crystal & system & functional & remark & result \\
\hline
gas-phase reaction Si(NEt2)4 → SiH(NEt2)3 + EtN=CHMe & - & ωB97M-V//PBE0-D3(BJ) & not checked against measurements & activation enthalpy at 298 K (one step) 328.9 kJ/mol; Gibbs energy of activation at 298 K and 1 bar (one step) 329 kJ/mol; Gibbs energy of activation at 500 K and 1 bar (one step) 328 kJ/mol; Gibbs energy of activation at 700 K and 1 bar (one step) 328 kJ/mol \\
H-passivated Si(111) & reaction Si3H8(g) + H* → Si2H5* + SiH4(g) (exchange with a surface group; the molecule's Si atom gives one of its own H atoms to the leaving group, and takes the surface's) at a surface Si atom, calculated in a cell of 1.15 square nanometers & RPBE//r²SCAN+rVV10 & not checked against measurements & adsorption energy before reaction (negative if bound) 0.16 eV; reaction energy (from the separated reactants to the separated products) 0.03 eV; reaction energy (from the separated reactants to the adsorbed products, before desorption) 0.15 eV; desorption energy of the gaseous product -0.12 eV \\